First-principles data

Compound & Symmetry & System & Theory & Remark & Result \\
\hline
monoclinic Cr$_3$Te$_2$Se$_2$ & No. 12 & spins alternating (010) planes & OFR2 & - & magnetic moment per atom 0.00 μB per atom \\
orthorhombic intermetallic AuHgGa$_2$ & No. 63 & - & PET-OMat-S (machine-learned potential) & - & formation energy per atom -0.06 eV per atom \\
FeGe2C6P6 & P-31m & - & r²SCAN0 & - & calculated minimum direct energy gap 2.135 eV \\
double perovskite UMgBa$_2$O$_6$ & - & - & optB88-vdW+U & - & calculated band gap 3.25 eV \\
tetragonal intermetallic Cr$_8$Co & No. 139 & -1.2% uniaxial strain along [100] & MEAM (force field) & - & strain-induced change in total energy 1.227 meV/atom; uniaxial tensile stress (negative in compression) -2.817 GPa \\
Pb2SnCdTe4 & R-3m & - & N12-SX & - & calculated band gap 0.53 eV \\
gittinsite (ZrCaSi$_2$O$_7$) & - & - & HSE06 & doubtful & hole effective mass m$_h$* harmonically averaged over directions 2.621 m_0 \\
Tb2O2Se & I4/mmm & - & r²SCAN & - & formation energy per atom -3.36 eV per atom \\
C4S6 & P21/c & - & PBEsol+D3(BJ) & - & hole effective mass m$_h$* harmonically averaged over directions 1.847 m_0 \\
rhombohedral cobalt indium tin antimonide (Co$_2$In$_2$SnSb) & No. 160 & - & LDA & - & mean atomic volume 18.6 A^3/atom \\
gahnite (Al$_2$ZnO$_4$) & - & - & r²SCAN & - & median optical excitation energy 13.02 eV \\
rhombohedral HfZn$_2$GeO$_6$ & No. 146 & - & HSE06 & - & calculated band gap 4.47 eV \\
anticotunnite Li$_2$O & - & -1.5% uniaxial strain along [001] & mBJ & - & hole effective mass m$_h$* harmonically averaged over directions 1.905 m_0 \\
Ca6SiGeO2 & P4/mmm & - & HISS & - & mean atomic volume 20.8 A^3/atom \\
hexagonal molybdenum gallium carbide (Mo$_3$GaC$_2$) & No. 194 & - & PBEsol & - & density of states N(E) averaged over approximately E$_F$ ± 0.4 eV 0.658 states/eV per atom; arithmetic mean of the Voigt and Reuss shear moduli 115.1 GPa; Young's modulus (Voigt–Reuss–Hill average) 297.5 GPa; second-order elastic constant C$_{11}$ 390.4 GPa; second-order elastic constant C$_{12}$ 170.8 GPa; second-order elastic constant C$_{13}$ 166.7 GPa \\
tetragonal sodium magnesium aluminum selenide (NaMg$_2$AlSe$_4$) & No. 121 & - & r²SCAN & - & lowest optical-branch frequency at the BZ center (negative for an imaginary mode) 71.31 cm⁻¹ \\